DFT results

Q: What does MS2 give for CsCl-type SnTe (at p = 4 GPa)?
A: The electronic DOS in a window of about ±0.2 eV centered on the Fermi energy is 0.658 states/eV per atom and the average Fermi velocity is 8.932 10⁵ m/s.

Task: estimate the MS-PBEl result for Ca₃TaO₆ (calcium tantalum oxide) [C2/m] (biaxially strained by +1.5% in the (100) plane).
Answer: electronic DOS in a window of about ±0.2 eV centered on the Fermi energy 0.891 states/eV per atom

Q: What does HSE06 hybrid DFT give for HfWV₂C₄ (hafnium tungsten vanadium carbide) [C2/m]?
A: The electronic DOS in a window of about ±0.2 eV centered on the Fermi energy is 0.318 states/eV per atom.

Task: estimate the DFT-LDA result for MgScS₂ (magnesium scandium sulfide) [R3̄m].
Answer: electronic DOS in a window of about ±0.2 eV centered on the Fermi energy 0.408 states/eV per atom and average Fermi velocity 4.759 10⁵ m/s

Q: What does LDA (VWN) give for the Ta-Co-Ni compound TaCoNi₂ [Amm2]?
A: The electronic DOS in a window of about ±0.2 eV centered on the Fermi energy is 0.405 states/eV per atom.

Q: What does AM05 give for rutile VO2 [P42/mnm] (+2.25% shear strain between [110] and [001])?
A: The electronic DOS in a window of about ±0.2 eV centered on the Fermi energy is 0.537 states/eV per atom, the spin polarization near the Fermi level is 83.99 % and the largest atomic spin magnetic moment is 1.024 μ_B.

Task: estimate the SOGGA result for YCo3Ni2 [P6/mmm] (spins 120° order).
Answer: electronic DOS in a window of about ±0.2 eV centered on the Fermi energy 1.765 states/eV per atom, largest atomic spin magnetic moment 0.051 μ_B and energy relative to the state initialized with parallel spins 90.98 meV per Co atom

Q: What does r2SCAN meta-GGA give for Mg2Co2Si3 [C2/m]?
A: The electronic DOS in a window of about ±0.2 eV centered on the Fermi energy is 0.291 states/eV per atom.

Q: What does r²SCAN+rVV10 give for SnWSe₄ (tin tungsten selenide) [P2/m]?
A: The electronic DOS in a window of about ±0.2 eV centered on the Fermi energy is 0.323 states/eV per atom.

Task: estimate the DFT (PBEsol) result for the La-Ir-Sn compound LaIr₂Sn₂ [I4/mmm] (keeping the LaIr₂Ga₂ lattice).
Answer: electronic DOS in a window of about ±0.2 eV centered on the Fermi energy 0.527 states/eV per atom, arithmetic mean of the Voigt and Reuss shear moduli 64.63 GPa, Young's modulus (Voigt–Reuss–Hill average) 179.2 GPa, single-crystal elastic constant C11 304.4 GPa, single-crystal elastic constant C12 203.2 GPa and single-crystal elastic constant C13 256.3 GPa

Task: estimate the r²SCAN+SOC result for L12 VPd₃ (+1.5% strain applied along the [001] axis) (remark: doubtful: the cells may be in different spin or electronic states, so their differences needn't come from the stated change).
Answer: electronic DOS in a window of about ±0.2 eV centered on the Fermi energy 1.070 states/eV per atom and largest atomic spin magnetic moment 1.664 μ_B

Q: What does r2SCAN meta-GGA give for the W-Pt-Ni compound W₂Pt₄Ni₃ [C2/m] (+2.4% axial strain along [100] at fixed cross-section)?
A: The electronic DOS in a window of about ±0.2 eV centered on the Fermi energy is 0.454 states/eV per atom, the strain energy is 9.919 meV atom⁻¹ and the stress along the uniaxial loading direction (positive for tension) is 9.299 GPa.

Task: estimate the DFT (PBEsol) result for the Au-Cu-Zn compound AuCuZn₄ [C2/m].
Answer: electronic DOS in a window of about ±0.2 eV centered on the Fermi energy 0.208 states/eV per atom

Q: What does vdW-DF2 give for MnP-type PdSn (+1.5% strain applied along the [100] axis)?
A: The electronic DOS in a window of about ±0.2 eV centered on the Fermi energy is 0.255 states/eV per atom.

Task: estimate the HSE12s result for the Pt-Sn compound PtSn₄ [Ccce].
Answer: electronic DOS in a window of about ±0.2 eV centered on the Fermi energy 0.249 states/eV per atom

Q: What does HSE06 hybrid DFT give for the Ir-Sn compound Ir₇Sn [Fm3̄m] (remark: doubtful)?
A: The electronic DOS in a window of about ±0.2 eV centered on the Fermi energy is 0.434 states/eV per atom.

Q: What does r2SCAN meta-GGA give for BaIrSiO₆ [P312]?
A: The electronic DOS in a window of about ±0.2 eV centered on the Fermi energy is 0.187 states/eV per atom, the spin polarization near the Fermi level is 64.64 % and the largest atomic spin magnetic moment is 1.521 μ_B.

Q: What does rev-vdW-DF2 give for Re₂MoTe₆ (rhenium molybdenum telluride) [C2/m] (at p = 8 GPa)?
A: The electronic DOS in a window of about ±0.2 eV centered on the Fermi energy is 0.469 states/eV per atom.

Task: estimate the r²SCAN+D3(BJ) result for HfZrNb₂N₄ (hafnium zirconium niobium nitride) [P3m1] (keeping the HfZrRu₂N₄ lattice).
Answer: electronic DOS in a window of about ±0.2 eV centered on the Fermi energy 0.361 states/eV per atom

Q: What does WC give for HfPo [F4̄3m]?
A: The electronic DOS in a window of about ±0.2 eV centered on the Fermi energy is 1.895 states/eV per atom.

Task: estimate the HSE06+D3(BJ) result for HfZrTiTe₆ (hafnium zirconium titanium telluride) [Cm] (-1% strain applied along the [010] axis).
Answer: electronic DOS in a window of about ±0.2 eV centered on the Fermi energy 0.161 states/eV per atom

Q: What does DFT (PBEsol) give for TiCoGe [P-62m] (-0.8% uniaxial strain along [0001])?
A: The electronic DOS in a window of about ±0.2 eV centered on the Fermi energy is 0.839 states/eV per atom, the spin polarization near the Fermi level is 7.68 %, the largest atomic spin magnetic moment is 0.199 μ_B, the strain energy is 0.435 meV atom⁻¹ and the stress along the uniaxial loading direction (positive for tension) is -1.243 GPa.

Task: estimate the LDA (VWN) result for TiCo₂Si₆ (titanium cobalt silicide) [P3̄m1] (biaxially strained by -3% in the (112̄0) plane).
Answer: electronic DOS in a window of about ±0.2 eV centered on the Fermi energy 0.366 states/eV per atom

Task: estimate the DFT (PBEsol) result for Ni2GeSi [P4/nmm] (remark: doubtful).
Answer: electronic DOS in a window of about ±0.2 eV centered on the Fermi energy 0.301 states/eV per atom